DFT results

crystal & space group & system & method & result \\
\hline
Co2Zn3Sb4 (cobalt zinc antimonide) & P63/mmc & - & r2SCAN+rVV10 & atomic volume 19.5 A^3/atom \\
Ba3FeWN5 (barium iron tungsten nitride) & Pmma & - & DFT (r2SCAN) & calculated density 5.98 g/cm^3; decomposition energy (negative if stable) 148 meV per atom; cohesive energy 5.06 eV atom⁻¹ \\
BaCrMoTe4 & Pnma & - & DFT (r2SCAN) & largest local moment 3.27 Bohr magnetons; magnetic polarization J 0.00 T; energy advantage of parallel spin alignment over the best alternative arrangement -6.1 meV per magnetic atom \\
Cs2CaSe2 & Ibam & - & HSEsol & E_form -1.57 eV atom⁻¹ \\
Fe2ScSbS5 & P-1 & - & r2SCAN+rVV10 & largest local moment 2.90 Bohr magnetons; magnetic polarization J 0.00 T \\
CsFeSe2 (cesium iron selenide) & Immm & - & DFT (r2SCAN) & magnetic moment 0.00 μ_B/atom \\
CoPtGa2O6 (cobalt platinum gallium oxide) & P-31m & - & r2SCAN+U & calculated band gap 1.22 eV \\
GaBN2 & Pna21 & - & DFT (r2SCAN) & calculated density 5.44 g/cm^3; decomposition energy (negative if stable) 210 meV per atom; cohesive energy 5.46 eV atom⁻¹ \\
RbLiFe2O4 (rubidium lithium iron oxide) & P21 & - & r2SCAN+U & E_form -1.83 eV atom⁻¹ \\
PbF2 & P42/mnm & - & G0W0 from r2SCAN (with r2SCAN's spin-orbit coupling added) & smallest direct bandgap in single-shot GW (G₀W₀) with spin–orbit effects 5.86 eV; calculated direct QP gap minus fundamental QP gap (G_0W_0, SOC included) 0.08 eV \\
SnMoN & P-1 & - & r2SCAN+rVV10 & E_form -0.32 eV atom⁻¹ \\
La12Cu5Si3BSe12S16 & P1 & - & rev-vdW-DF2 & calculated band gap 1.47 eV \\
Hf6AlP2 & Fddd & - & r2SCAN+rVV10 & E_form -0.88 eV atom⁻¹ \\
NiAs-type VTe & - & - & r2SCAN+rVV10 & calculated density 6.53 g/cm^3; decomposition energy (negative if stable) -76 meV per atom; cohesive energy 4.33 eV atom⁻¹ \\
Ca2CuNiN2 (calcium copper nickel nitride) & P42/mnm & (112) face & DFT-PBEsol & surface energy 1.29 J/m2 \\
CaAg2WS4 (calcium silver tungsten sulfide) & Imm2 & - & DFT (r2SCAN) & magnetic moment 0.00 μ_B/atom \\
SrPtAs2O5 & Pnma & - & DFT (r2SCAN) & E_form -1.72 eV atom⁻¹ \\
YOsO4 & P2/c & - & DFT (r2SCAN) & E_form -2.28 eV atom⁻¹ \\
Tl2NiF6 (thallium nickel fluoride) & P42/mmc & - & hybrid DFT (HSE06) & E_form -2.03 eV atom⁻¹ \\
IrMoO5 (iridium molybdenum oxide) & P-1 & - & r2SCAN+rVV10 & atomic volume 11.3 A^3/atom \\
Co2Fe6VO8(PO4)3 & C2 & - & r2SCAN+U & decomposition energy (negative if stable) 25 meV per atom \\
Sc3N (scandium nitride) & P-3m1 & - & DFT (r2SCAN) & energy advantage of parallel spin alignment over the best alternative arrangement -32 meV per magnetic atom \\
Sr2RuNbO6 (strontium ruthenium niobium oxide) & P21/c & - & DFT (r2SCAN) & calculated density 6.14 g/cm^3; decomposition energy (negative if stable) 5 meV per atom; cohesive energy 6.03 eV atom⁻¹ \\
Zr3VO (zirconium vanadium oxide) & Pm-3m & - & DFT (r2SCAN) & calculated density 6.41 g/cm^3; decomposition energy (negative if stable) 161 meV per atom; cohesive energy 5.97 eV atom⁻¹; density of states at the Fermi energy 0.57 per eV per atom \\